DFT results

Formula; Symmetry; System; Theory; Remark; Result
Hf3Nb2O10; I4/mmm; -; PBEsol; -; density of states within about 0.4 eV of the Fermi level 0.532 states/eV per atom
T2-Ta5B2Si; -; -; PBEsol; -; density of states within about 0.4 eV of the Fermi level 0.349 states/eV per atom
monoclinic MoVSn2Se8 (molybdenum vanadium tin selenide); P2/m; at 6 GPa; r2SCAN+rVV10; -; density of states within about 0.4 eV of the Fermi level 0.500 states/eV per atom
cubic CoSe2; Pa-3; -; revTPSS; -; "density of states within about 0.4 eV of the Fermi level 0.467 states/eV per atom; spin polarisation near the Fermi level 25.36 %; largest spin moment on one atom 0.794 μB"
trigonal Nb3 Re1 S4 Se4; P3m1; -; GFN1-xTB (tight binding); doubtful: it relaxed to a cell whose proportions differ from the given one's by over 8%; density of states within about 0.4 eV of the Fermi level 0.929 states/eV per atom
monoclinic HfWO4 (hafnium tungsten oxide); Pc; +3% [001] uniaxial strain, lateral dimensions fixed; r2SCAN; -; density of states within about 0.4 eV of the Fermi level 0.346 states/eV per atom
hexagonal Cs-K compound CsK2; P6_3/mmc; biaxial ε∥ = -3%, (0001) plane; PBEsol; -; "density of states within about 0.4 eV of the Fermi level 0.682 states/eV per atom; mean in-plane stress, positive in tension -0.490 GPa"
monoclinic V2TaNbO8 (vanadium tantalum niobium oxide); Pm; ferromagnetic; PBE; -; "density of states within about 0.4 eV of the Fermi level 0.429 states/eV per atom; spin polarisation near the Fermi level 64.26 %; largest spin moment on one atom 1.203 μB"
trigonal W-Mo-Pt-Al compound WMoPt3Al7; P312; -; RPBE; -; density of states within about 0.4 eV of the Fermi level 0.443 states/eV per atom
hexagonal C4 Si1 Ti6 V1; P-6m2; -; LDA; -; "density of states within about 0.4 eV of the Fermi level 0.543 states/eV per atom; spin polarisation near the Fermi level 3.18 %; largest spin moment on one atom 0.563 μB"
monoclinic HfMo2N3 (hafnium molybdenum nitride); C2/m; +0.8% uniaxial deformation along [010]; PBE; -; "density of states within about 0.4 eV of the Fermi level 0.369 states/eV per atom; energy relative to the unstrained cell 0.681 meV/atom; uniaxial stress, positive in tension 3.062 GPa"
tetragonal CaAgCoAs2 (calcium silver cobalt arsenide); I-4m2; -; PBE; -; "density of states within about 0.4 eV of the Fermi level 0.685 states/eV per atom; largest spin moment on one atom 1.258 μB"